In$_{2}$NAs [Pmn2$_{1}$], S substitutional on As, with 12.5% sulfur and +2.4% equibiaxial strain parallel to (001) in the ordered crystal's frame by PBEsol+D3 => calculated gap between filled and empty levels 0.000 eV
InAlAs$_{2}$ (indium aluminum arsenide) [R3m], Sn substitutional on Al (site 2 of 2), 1 of 8 replaced by DFT (PBEsol) => calculated gap between filled and empty levels 0.000 eV
MgCdPI [P3m1], under -1% of biaxial strain in the (0001) plane (on the ordered crystal's own axes) by DFT-LDA => calculated gap between filled and empty levels 0.400 eV
BiSbTe$_{3}$ [Pmc2$_{1}$], neutral Bi vacancy (site 2 of 2), 40-atom host supercell by r2SCAN+D4 => calculated gap between filled and empty levels 0.000 eV
WMoS$_{2}$Se$_{2}$ [P3m1] by GFN1-xTB (tight binding) => calculated gap between filled and empty levels 0.140 eV
InAlPSb [Pmm2] by DFT (PBE) => calculated gap between filled and empty levels 0.171 eV
GaSb (gallium antimonide) by PW91 => calculated gap between filled and empty levels 0.089 eV
Mg4SiGe [P4/mmm], Li substituting for Mg, 1 in 16 by DFT (PBEsol) (remark: doubtful: the moment doesn't fit the electron count, so bands are partly filled on this k-mesh) => calculated gap between filled and empty levels 0.000 eV
half-Heusler ScNiSb [F-43m] by PBE+U => calculated gap between filled and empty levels 0.000 eV
CuPt-ordered Ga$_{2}$PAs, neutral antisite As on the Ga sublattice (next to 3 As and 1 P), 28-atom host supercell by PBE0@PBE => calculated gap between filled and empty levels 1.096 eV
InGa$_{3}$Se$_{3}$S [P3m1], P substitutional on Se (site 3 of 3), 1 of 12 replaced by DFT-LDA => calculated gap between filled and empty levels 0.000 eV
Cu$_{2}$InAlSe$_{4}$ (copper indium aluminum selenide) [I$\bar{4}$] by DFT-LDA => calculated gap between filled and empty levels 0.199 eV